Computed values

[r²SCAN] high-temperature hexagonal Al2BaO4 (remark: has imaginary modes): wavenumber of the most imaginary phonon mode = -62 cm-1, frequency of the highest phonon mode = 980 cm-1, highest long-wavelength LO phonon frequency ω_LO = 980 cm-1
[r2SCAN and r2SCAN+rVV10] S3SeSn2 in Cm: maximum polar-mode LO frequency ω_LO = 343 cm-1
[r²SCAN] In2O5P in P-1, absolute temperature 600 K: cubic force at classical thermal amplitudes (% of harmonic) = 19, Γ_4ph as a percentage of Γ_total for heat-carrying phonons = 16, percentage contribution of tunneling to thermal conductivity = 21
[r2SCAN+rVV10 and r2SCAN] BaAu2SnSe4 in C2221 (remark: signs depend on the cell's orientation): piezoelectric constant e14 = 0.05 C/m², piezoelectric constant e25 = 0.06 C/m², piezoelectric constant e36 = -0.07 C/m²
[r²SCAN] Bi2MgNi2Ti in I-42d: mean onsite force constant of the magnesium atoms = 76 N/m, mean onsite force constant of the titanium atoms = 125 N/m, mean onsite force constant of the nickel atoms = 126 N/m, mean onsite force constant of the bismuth atoms = 160 N/m
[r2SCAN+U] Ba2FeO6Y in Fm-3m, absolute temperature 300 K: κ_lat = 7.7 W m-1 K-1, κ_L (isotopically pure) = 7.8 W m-1 K-1, lattice thermal conductivity of a polycrystal with 100 nm grains = 5.1 W m-1 K-1, thermal diffusivity due to phonons = 3.1 mm²/s, volumetric heat capacity at constant volume = 2.48 MJ/(m³ K), anharmonic linewidth/frequency (heat-capacity-weighted, %) = 1.5
[r²SCAN] F13Sb4Tl in I-4: Tl root mean square displacement (1D RMSD) at 0 K = 0.051 Å, Sb root mean square displacement (1D RMSD) at 0 K = 0.044 Å, F root mean square displacement (1D RMSD) at 0 K = 0.075 Å
[r²SCAN] Cu3LaS3 in P-31m: La root mean square displacement (1D RMSD) at 298 K = 0.084 Å, Cu root mean square displacement (1D RMSD) at 298 K = 0.123 Å, S root mean square displacement (1D RMSD) at 298 K = 0.091 Å
[HSE06 + SOC] Sc2Te3 in R-3: σ_a/τ (undoped, 300 K) = 0.00010 ×10¹⁸ per Ω m s, σ_a/τ (undoped, 600 K) = 0.058 ×10¹⁸ per Ω m s, σ_a/τ (undoped, 900 K) = 0.56 ×10¹⁸ per Ω m s, σ_c/τ (undoped, 300 K) = 5.2e-05 ×10¹⁸ per Ω m s, σ_c/τ (undoped, 600 K) = 0.036 ×10¹⁸ per Ω m s, σ_c/τ (undoped, 900 K) = 0.38 ×10¹⁸ per Ω m s
[r²SCAN] CMn3Sn in Pm-3m: phonon free energy at 50 K = 44 meV per atom, phonon free energy at 100 K = 42 meV per atom, phonon free energy at 200 K = 27 meV per atom, phonon free energy at 298 K = 3 meV per atom, phonon free energy at 600 K = -112 meV per atom, phonon free energy at 1000 K = -322 meV per atom
[r2SCAN + SOC] CuScSe4Zr in Imma, holes (remark: The undoped crystal's own electrons and holes change the coefficient by 10 μV/K or more up to 10¹⁹ per cm³ at 300 K, up to 10²⁰ at 600 K and up to 10²⁰ at 900 K, and the second set's often at heavier doping and lower temperature too. Those values, of which some even have their sign reversed, hang on the overlap, and on giving electrons and holes the same relaxation time. r2SCAN can close a real gap. HSE06 gives these bands a gap of 0.31 eV): absolute Seebeck coefficient S(T = 900 K) at doping level N = 1e+18 cm⁻³ = 3 μV K⁻¹, absolute Seebeck coefficient S(T = 900 K) at doping level N = 1e+19 cm⁻³ = 15 μV K⁻¹, absolute Seebeck coefficient S(T = 900 K) at doping level N = 1e+20 cm⁻³ = 107 μV K⁻¹, absolute Seebeck coefficient S(T = 900 K) at doping level N = 1e+21 cm⁻³ = 107 μV K⁻¹
[r2SCAN+rVV10] BaCaMgSbAs in Cmc21 (remark: without LO-TO splitting): ω_max(Γ) = 286 cm-1